crystal; case; theory; remark; intrinsic-atomic-orbital (IAO) charge of O (ground state) [e]
Si(001)–Si4O5N2 interface; "O atom (bonded to 2 Si at 1.64 to 1.70 Å with an angle of 152°; 2.5 Å from the defect's centre; 2.7 Å into the amorphous Si4O5N2 from the interface) at an O vacancy with added F (charge +1; 0.3 Å into the amorphous Si4O5N2 from the interface) in a stack"; HSE; one small model of the interface; -0.89
HfO2/SiO2 on (001) Si0.75Ge0.25 coherently strained to silicon; "O atom (bonded to 1 Si at 1.60 Å and 1 Hf at 1.93 Å with an angle of 130°; 2.8 Å from the defect's centre; 2.4 Å into the amorphous SiO2 from the SiO2/HfO2 interface nearest the channel's lower face) at interstitial H (charge -1; 2.0 Å into the amorphous SiO2 from the Si0.75Ge0.25/SiO2 interface at the channel's lower face) in a stack"; HSE; "one small model of the interface; the alloy is an ordered stand-in; atoms move off their sites"; -0.81
m-HfO2(001) on a-SiO2; "O atom (bonded to 1 Si at 1.61 Å and 1 Hf at 2.00 Å with an angle of 130°; 4.9 Å from the defect's centre; 0.8 Å into the amorphous SiO2 from the interface) at an O vacancy with added 2 H (charge +2; 0.1 Å into the monoclinic HfO2 from the interface) in a stack"; HSE; one small model of the interface; -0.84
amorphous SiO2 layer on beta-Ga2O3(001); "O atom (bonded to 3 Ga at 1.82 to 1.95 Å; 5.1 Å into the β-Ga2O3 from the interface) in a stack"; HSE; one small model of the interface; -0.77
a-Al2O3 on a-InGaZnO4; "O atom (bonded to 2 Ga at 1.83 to 1.87 Å and 1 Zn at 2.04 Å; 2.1 Å from the defect's centre; 2.2 Å into the amorphous InGaZnO4 from the interface) at an O vacancy (charge +2; 3.9 Å into the amorphous InGaZnO4 from the interface) in a stack"; HSE; "one small model of the interface; includes a wider rearrangement of the stack; an unsure alignment"; -0.90
SiO2 on the polar faces of 4H-SiC (model 4); "added O atom (bonded to 1 H at 0.96 Å and 1 C at 1.40 Å with an angle of 110°; 0.5 Å into the amorphous SiO2 from the interface at the Si face (0001) of 4H-SiC) at a regular C-C bond with added O (charge 0; 0.5 Å into the 4H-SiC from the interface at the Si face (0001) of 4H-SiC) in a stack"; HSE; "one small model of the interface; a bond of the stack has broken; the named bond stays whole, and another breaks"; -0.55
ZrO2/SiO2 on Si(001); "O atom (bonded to 2 Si at 1.59 to 1.67 Å with an angle of 138°; 1.6 Å from the defect's centre; 0.1 Å into the Si from the Si/SiO2 interface at the channel's lower face) at a Si dangling bond (backed by two Si and one O) (charge +1; 1.0 Å into the Si from the Si/SiO2 interface at the channel's lower face) in a stack"; HSE; one small model of the interface; -0.86